Simulation summary

At the DFT-PBEsol level, Ti-doped tetragonal Hf0.5Zr0.5O2 (P42/nmc) with 37.5% of the cation sites substituted (0 GPa, Ti12Hf10Zr10O64 quasirandom supercell, single configuration) (remark: the same calculation in r2SCAN+rVV10 missed its lab check; the tetragonal cell is distorted, and is tetragonal only on average) shows an energy relative to the monoclinic phase of 65.6 meV per formula unit.